Computed values

Crystal & Space group & Case & Functional & Remark & Result \\
\hline
Co5Te8 & No. 12 & - & GGA-PBEsol & - & electronic density of states near the Fermi level (within about 0.4 eV) 0.638 states/eV per atom; spin polarisation near the Fermi level -9.44 % \\
F2O & No. 62 & at p = 4 GPa & LDA & - & electron effective mass 1.67 m0 \\
HfGa12 & Fm-3m & - & AM05 & - & electronic density of states near the Fermi level (within about 0.4 eV) 0.405 states/eV per atom \\
In4GaP5 & I-4 & - & LDA & - & electron effective mass 0.05 m0 \\
Mn3Fe2Co & Cm & - & MEAM (force field) & - & volume per atom 11.8 Å³/atom \\
Fe3Co3Pd2 & P4mm & - & SCAN+rVV10 & - & electronic density of states near the Fermi level (within about 0.2 eV) 0.458 states/eV per atom; spin polarisation near the Fermi level -44.33 %; maximum site-projected spin moment 3.134 Bohr magnetons \\
Ag2Cl6Sn & No. 148 & (0001) biaxial strain, ε∥ = -3%, ε⊥ = 0 & rev-vdW-DF2 & - & electron effective mass 0.45 m0 \\
Nb2O8Pb3 & No. 166 & - & HSE & - & calculated min. direct gap 4.390 eV; hole eff. mass (directional harmonic avg.) 0.866 m0 \\
KNaPRb & No. 186 & - & SOGGA & - & lowest optical phonon frequency at Γ (imaginary shown as negative) 53.61 cm⁻¹ \\
LaZr2Pd2 & I4/mmm & - & PET-OMat-S (machine-learned potential) & without LO-TO splitting & top zone-centre optical mode 199 cm⁻¹ \\
Co6InMn5 & No. 65 & - & SevenNet-l3i5 (machine-learned potential) & - & B0 117 GPa \\
Al5Mo & No. 150 & - & r²SCAN & - & formation energy per atom -0.27 eV atom⁻¹ \\
ordered HfS0.4Se0.8Te0.8 & No. 156 & - & r²SCAN-L & - & electronic density of states near the Fermi level (within about 0.4 eV) 0.201 states/eV per atom \\
Ge4NbRu5 & No. 123 & cell parameters taken from NbRu5Si4 & r²SCAN & - & electronic density of states near the Fermi level (within about 0.2 eV) 0.363 states/eV per atom \\
BrPPbSr & No. 160 & - & mBEEF & - & electron effective mass 0.30 m0 \\
Rb2SnBr2I2 & I4/mmm & - & HSE & - & calculated band gap 1.62 eV \\
Mo7Nb & No. 123 & [100], [001] shear strain component = +1.2% & MACE-MPA-0 (machine-learned potential) & - & strain energy Es 0.577 meV/atom; tangential stress 0.967 GPa \\
AuCsS & No. 63 & - & r²SCAN & - & volume per atom 34.0 Å³/atom \\
GeSeTe & - & atomically thin sheet & SevenNet-0 (machine-learned potential) & without LO-TO splitting & top zone-centre optical mode 216 cm⁻¹ \\
α-PbO2-type O2Sn & No. 60 & +2.4% uniaxial deformation along [001] & LAK & - & median energy of optical transitions 9.990 eV \\
O6TeW & No. 65 & (100) biaxial strain, ε = +1.6% & r²SCAN & - & distance from oxygen to the furthest atom in its first coordination sphere 1.931 Å; out-of-plane strain ε⊥ for the (100) orientation -0.490 % \\
Ag2HfMgSe4 & No. 82 & - & r²SCAN & - & volume per atom 27.3 Å³/atom \\
LiNiO2 & No. 141 & - & MACE-MPA-0 (machine-learned potential) & - & volume per atom 8.8 Å³/atom \\
Ge5Se5SnTe & No. 10 & at p = 3 GPa & MACE-MPA-0 (machine-learned potential) & - & volume per atom 23.1 Å³/atom \\